First-principles data

According to r2SCAN+rVV10, α-Ga4GeO8 (space group C2/m) has a density-of-states mass of the electrons of 0.29 mₑ, a density-of-states mass of the holes of 7.04 mₑ, an electrons' least distance to the next band, among the states near their edge of 2.68 eV, an electron mass in the lightest direction of 0.27 mₑ, an electron mass in the heaviest direction of 0.32 mₑ and a distance from the electrons' edge to the other spin's of 0.00 eV.